Relaxed structures from a DFT study of amorphous Ni54Al36N10; melt-quenched, begun with parallel moments

They can include metastable forms, forms that only their symmetry keeps from distorting, and reference structures, such as a clean host or a free molecule. Many lattices were held, and may come from another functional. Learned potentials proposed many of the starting structures, and made any amorphous part.

A cell of the glass (50 Al, 14 N and 76 Ni atoms), relaxed in PBEsol with its volume free:
140
Lattice="11.7494 0 0 0 11.7494 0 0 0 11.7494" pbc="T T T"
Ni 8.025 8.66 0.021
Al 8.305 4.71 0.15
Al 8.26 0.63 0.323
N 11.208 1.095 0.347
Ni 0.706 2.711 0.287
Ni 2.691 8.462 0.505
Ni 2.516 4.272 0.617
Ni 4.439 10.115 0.591
Ni 5.942 0.715 0.822
Ni 4.566 2.756 0.841
Ni 0.393 9.527 0.794
Al 3.611 0.503 1.02
Ni 10.471 4.036 0.962
Al 4.719 6.41 1.367
Al 0.543 11.723 1.419
Ni 0.311 5.798 1.504
Ni 5.973 8.539 1.508
Al 9.575 9.835 1.543
Ni 7.224 10.516 1.502
Ni 6.472 4.711 1.586
Al 7.728 7.022 1.705
Ni 10.722 7.745 1.721
Ni 8.357 2.787 1.772
N 2.166 0.721 2.115
Al 10.555 1.922 2.052
Ni 9.527 5.745 2.144
N 3.122 7.272 2.081
Ni 2.468 10.321 2.101
Al 2.585 2.606 2.405
Al 1.317 7.945 2.371
Al 2.482 5.513 2.615
Ni 0.527 3.823 2.651
Ni 4.458 4.173 2.731
Ni 5.08 10.882 2.794
Ni 4.833 1.622 2.912
Al 7.208 0.661 2.978
N 11.383 0.541 3.095
Al 4.189 8.289 3.243
Ni 6.584 3.005 3.47
Ni 6.161 6.756 3.517
Ni 8.948 7.897 3.506
N 9.599 9.73 3.469
Ni 10.056 4.005 3.615
Al 7.838 4.967 3.618
Al 6.747 9.301 3.742
N 3.566 9.996 3.677
Al 1.409 0.697 3.773
N 1.403 2.609 3.939
Ni 11.218 8.93 3.934
Ni 8.929 2.041 4.021
Al 10.785 6.359 4.016
N 1.203 8.197 4.181
Al 10.201 11.385 4.209
Ni 4.043 5.846 4.507
Ni 1.307 6.193 4.484
Ni 1.746 9.964 4.527
Al 11.39 2.348 4.657
Ni 5.874 1.036 4.993
Al 4.771 3.457 4.985
Al 2.036 3.93 5.177
Ni 8.638 9.667 5.154
Ni 8.132 0.347 5.349
N 2.074 11.675 5.253
Ni 5.297 8.043 5.39
Ni 11.508 4.596 5.569
Ni 9.136 5.28 5.609
Al 7.674 7.302 5.576
Al 4.027 10.128 5.552
Ni 6.476 5.091 5.663
Al 7.4 2.848 5.769
Ni 10.044 7.822 5.843
Al 3.338 1.019 6.018
N 3.334 2.873 5.988
Al 1.143 8.214 6.037
Ni 6.488 10.494 6.01
Ni 9.696 2.96 6.226
Ni 11.14 10.029 6.241
Ni 10.444 0.737 6.278
N 4.891 11.724 6.252
Ni 2.36 6.139 6.508
Al 4.666 6.285 6.743
Al 0.939 0.081 6.779
Ni 0.339 2.59 7.025
Ni 11.632 6.487 6.968
Al 8.96 10.872 7.238
Ni 3.394 8.407 7.39
Ni 8.025 1.316 7.595
Ni 8.24 8.656 7.595
Al 5.8 8.786 7.558
N 2.37 0.976 7.703
Ni 8.171 4.266 7.674
Ni 9.315 6.464 7.691
Al 5.596 0.808 7.848
Al 10.655 4.457 7.821
Ni 6.926 6.448 7.786
Al 2.953 2.808 7.879
Al 5.788 4.096 7.875
Ni 1.249 4.645 7.94
Ni 1.257 9.594 7.945
Al 10.702 8.525 8.123
N 4.817 2.54 8.276
Al 10.336 1.795 8.367
Ni 3.409 5.505 8.592
Al 1.54 7.112 8.57
Ni 6.986 10.715 8.608
Ni 10.995 11.068 8.597
Al 2.759 11.379 8.963
Ni 4.63 9.809 9.333
Ni 11.093 6.492 9.419
Al 5.259 6.615 9.416
Al 7.922 2.738 9.504
Ni 0.272 2.994 9.488
Ni 9.041 0.506 9.742
Ni 6.806 8.402 9.658
Ni 7.011 4.881 9.841
Al 8.869 9.875 9.793
Ni 9.62 4.498 9.921
Al 8.613 6.907 9.91
Ni 2.652 8.706 9.872
Ni 2.341 4.037 9.986
Ni 6.738 0.777 10.136
Al 5.024 2.42 10.121
Al 0.476 9.78 10.157
Al 0.481 0.741 10.38
Ni 4.491 0.094 10.56
Ni 2.665 1.697 10.838
Al 2.968 6.397 10.87
Al 0.262 4.817 10.982
Al 6.348 10.291 11.026
Al 10.137 2.367 11.081
N 3.603 3.341 11.105
Ni 4.807 4.85 11.143
Ni 4.768 8.111 11.138
Ni 10.335 8.578 11.057
Ni 2.28 10.849 11.28
Al 0.598 7.421 11.417
Ni 10.429 11.061 11.379
Ni 6.591 6.603 11.491
Ni 6.813 2.847 11.648
Ni 10.151 6.262 11.667

A cell of the glass (50 Al, 14 N and 76 Ni atoms), relaxed in PBEsol with its volume free:
140
Lattice="11.7397 0 0 0 11.7397 0 0 0 11.7397" pbc="T T T"
N 3.572 3.752 0.121
Al 1.274 9.67 0.143
Ni 10.088 6.619 0.246
N 1.233 5.091 0.29
Ni 6.847 10.608 0.334
Al 10.826 2.564 0.411
Al 3.037 5.574 0.458
Al 2.782 0.181 0.6
Al 8.761 4.451 0.637
Ni 3.511 8.145 0.582
Al 8.291 8.459 0.634
Ni 10.761 8.999 0.638
Al 10.97 11.381 0.573
Ni 1.057 7.403 0.793
Ni 7.21 6.161 0.88
Ni 5.926 8.335 0.949
Al 8.504 0.696 0.999
Ni 5.214 4.46 0.97
Ni 4.976 0.972 1.089
Al 6.729 2.679 1.133
Ni 4.659 10.355 1.313
Ni 1.063 1.705 1.45
Al 3.381 2.659 1.71
Al 0.004 5.342 1.727
Ni 9.132 10.392 1.87
Ni 8.863 2.745 2.18
Ni 0.964 11.06 2.201
Al 5.237 6.429 2.288
Ni 10.477 0.932 2.434
Ni 6.721 0.503 2.518
Al 10.013 7.722 2.519
Al 2.823 9.447 2.486
Ni 9.364 5.42 2.627
N 0.915 6.84 2.632
Ni 2.752 6.922 2.582
Al 6.863 9.869 2.645
Ni 11.228 3.326 2.728
Ni 6.914 4.537 2.74
Ni 7.542 7.538 2.778
Ni 0.545 8.676 2.893
Ni 5.252 2.567 3.111
Ni 3.952 4.604 3.168
Ni 1.77 3.352 3.255
Ni 4.943 8.522 3.277
Al 4.517 11.634 3.418
Al 0.618 1.248 3.75
Al 10.797 10.589 3.688
Ni 8.661 0.236 3.855
Ni 7.399 2.369 4.055
Ni 8.804 9.327 4.062
N 3.504 10.191 4.152
N 4.372 1.431 4.439
Al 9.81 2.558 4.369
Al 10.841 5.218 4.504
Ni 6.362 6.47 4.544
Ni 1.207 6.807 4.49
Ni 8.316 4.53 4.64
Ni 3.906 6.593 4.622
Ni 8.927 6.891 4.596
Al 1.671 10.586 4.587
Ni 6.638 10.986 4.742
Al 5.674 4.266 4.915
Al 2.378 4.783 4.981
Al 2.768 2.071 5.099
Al 10.973 8.073 5.056
N 5.121 7.89 5.153
N 7.37 0.934 5.322
Ni 0.403 3.106 5.289
Al 6.907 8.695 5.447
Ni 10.575 0.567 5.471
Al 4.321 9.566 5.763
Al 5.586 1.542 5.858
Al 8.749 10.795 6.038
Ni 1.086 0.674 6.092
Ni 11.613 10.11 6.229
Ni 9.909 3.886 6.437
Ni 0.572 5.344 6.438
Al 7.655 5.914 6.446
Ni 9.096 8.531 6.374
N 5.409 3.358 6.513
Al 1.491 8.233 6.458
Al 8.634 1.689 6.581
Ni 2.758 6.282 6.793
Ni 10.101 6.382 6.836
Ni 5.219 6.864 6.768
Ni 2.285 10.472 6.912
N 11.721 3.566 7.016
Ni 6.284 10.627 7.092
Ni 3.22 0.944 7.227
N 5.085 0.511 7.342
Ni 11.022 1.885 7.491
Ni 1.62 2.641 7.502
Al 3.957 3.417 7.776
Ni 10.21 11.343 7.839
Ni 3.421 8.527 7.934
N 7.561 2.098 8.042
Al 6.619 3.767 7.976
Al 10.7 8.778 8.143
Al 5.84 8.584 8.316
Ni 8.282 9.87 8.331
Ni 11.172 4.576 8.404
Ni 8.669 5.069 8.383
Ni 0.911 6.871 8.41
Al 8.361 7.557 8.355
Al 4.209 10.864 8.413
Al 0.891 0.108 8.463
Ni 2.012 4.744 8.571
Ni 1.144 9.356 8.631
Al 5.919 1.339 8.828
Ni 9.155 2.835 8.811
Al 4.001 6.192 8.814
Ni 6.48 6.159 8.774
Ni 8.21 0.556 9.006
N 5.257 3.149 9.202
Ni 10.35 6.555 9.277
N 2.007 3.115 9.462
Ni 2.708 1.397 9.603
Ni 6.43 10.717 9.589
Ni 0.134 2.79 9.764
Al 10.37 0.977 9.851
Al 2.43 7.931 10.132
Ni 11.185 10.418 10.086
Ni 2.538 10.62 10.112
Ni 9.506 8.479 10.315
Ni 10.002 4.363 10.445
Ni 0.09 8.046 10.413
Ni 7.002 8.393 10.362
Al 0.344 5.636 10.51
Al 8.261 6.201 10.489
Ni 6.808 4.262 10.626
Al 8.718 10.624 10.628
Ni 4.57 0.13 10.674
N 3.666 6.58 10.717
Al 4.784 9.486 10.798
Ni 0.828 0.629 10.934
Al 4.694 2.623 10.887
Al 5.532 6.499 11.029
Ni 6.747 1.021 11.085
Ni 8.648 2.426 11.106
Al 1.775 3.29 11.437

A cell of the glass (50 Al, 14 N and 76 Ni atoms), relaxed in PBEsol with its volume free:
140
Lattice="11.7228 0 0 0 11.7228 0 0 0 11.7228" pbc="T T T"
Al 7.547 9.774 0.038
Ni 9.453 2.844 0.174
Al 0.429 6.431 0.257
Al 3.387 0.203 0.416
Ni 1.736 1.907 0.391
Al 6.461 2.524 0.376
Ni 4.784 4.607 0.425
Al 3.047 6.902 0.358
Ni 8.145 7.383 0.395
Al 1.812 9.336 0.442
Al 4.789 9.271 0.412
Al 10.975 10.299 0.527
N 7.815 3.9 0.597
Al 9.381 5.321 0.608
Ni 5.759 11.52 0.567
Al 11.614 3.41 0.697
Al 8.863 0.412 0.827
N 1.963 5.561 1.081
Ni 10.381 7.708 1.314
N 3.312 8.497 1.303
Ni 4.399 2.283 1.409
Ni 6.894 5.537 1.552
Al 2.704 3.917 1.742
Ni 0.644 0.083 1.764
Ni 6.434 8.024 1.78
N 0.293 7.406 2.087
Ni 10.352 1.729 2.213
Ni 7.386 10.741 2.251
Ni 6.458 1.276 2.366
Al 8.34 3.168 2.372
Ni 2.736 1.048 2.479
Ni 0.33 9.257 2.451
Ni 0.899 2.478 2.608
Al 8.687 8.693 2.596
Al 5.641 3.903 2.693
Ni 10.429 4.209 2.668
Ni 4.612 6.016 2.707
Ni 8.886 6.313 2.718
Ni 10.156 10.9 2.697
Al 4.79 11.16 2.831
Al 1.371 6.013 2.907
Al 3.195 8.42 3.166
N 1.715 4.151 3.393
Al 8.565 0.732 3.643
N 3.044 6.59 3.728
Ni 10.999 7.182 3.707
N 4.57 9.515 3.701
Al 6.552 6.714 3.853
N 1.549 9.231 3.904
Ni 6.45 9.215 3.882
Ni 1.87 11.018 3.865
Al 11.609 0.674 4.016
Al 4.548 1.978 4.034
N 3.345 0.402 4.077
Ni 7.678 4.692 4.076
Ni 6.962 2.459 4.337
Ni 8.608 10.154 4.368
Ni 6.446 11.708 4.518
Al 0.296 3.432 4.57
Ni 9.685 2.63 4.675
Al 2.983 4.728 4.694
Al 9.849 5.337 4.708
Ni 2.063 1.579 4.905
Ni 11.566 9.847 4.868
Ni 5.314 4.243 5.041
Ni 8.613 7.577 5.022
Ni 1.394 7.882 5.181
Ni 4.322 6.689 5.267
Ni 9.99 0.019 5.529
Ni 0.416 5.733 5.467
Al 4.715 9.73 5.57
Ni 3.853 0.259 5.909
Ni 6.365 8.077 5.912
Al 10.796 7.639 6.106
Al 2.056 10.187 6.144
Ni 8.036 1.105 6.165
Ni 0.091 1.59 6.247
Ni 3.73 2.829 6.2
Ni 6.697 5.774 6.189
Al 5.847 1.564 6.297
Al 7.974 3.595 6.29
Al 7.299 10.374 6.332
Ni 9.492 9.564 6.387
Ni 10.768 4.049 6.551
Ni 1.497 3.621 6.661
Ni 8.927 5.67 6.864
Ni 3.551 5.084 7.108
N 0.532 5.072 7.211
Al 1.949 6.711 7.188
Al 11.409 10.913 7.24
Al 9.864 2.019 7.295
Ni 3.463 8.653 7.385
Al 2.114 1.28 7.45
Al 5.541 3.972 7.518
Al 8.058 7.715 7.579
Ni 0.806 8.752 7.632
Al 5.165 6.883 7.663
N 11.111 7.565 8.028
Ni 5.889 9.183 7.972
Ni 9.22 11.609 7.984
Ni 6.556 0.024 8.089
Ni 4.519 1.624 8.139
Al 4.233 10.94 8.123
Ni 7.27 2.301 8.362
Al 10.759 5.721 8.352
Ni 10.09 9.025 8.547
Ni 1.841 10.776 8.534
Ni 9.246 3.944 8.588
Ni 2.987 3.287 8.675
Ni 7.068 5.489 8.674
Ni 1.362 5.042 8.889
Al 7.942 10.052 9.04
Ni 11.693 0.573 9.132
Al 2.35 8.537 9.546
Al 3.728 5.333 9.575
Ni 0.235 7.341 9.677
Ni 2.739 0.982 9.763
Al 9.611 1.691 9.823
Al 0.79 2.67 9.823
Ni 5.421 3.46 9.773
Ni 4.704 8.046 9.803
Ni 7.286 7.994 9.844
Ni 0.094 9.802 9.906
Ni 8.927 6.124 10.022
Al 5.288 0.835 10.147
Ni 5.83 10.201 10.111
N 6.819 2.172 10.277
Al 7.807 3.92 10.367
Ni 3.497 10.415 10.377
Ni 9.754 10.917 10.357
Ni 7.629 0.375 10.464
Ni 10.969 4.747 10.523
Al 9.808 8.339 10.768
N 4.385 6.404 10.943
Al 3.53 2.876 10.973
Al 6.259 6.248 11.008
N 1.552 7.728 11.088
Ni 1.279 11.397 11.099
Ni 1.71 4.408 11.158
Ni 11.145 1.109 11.57
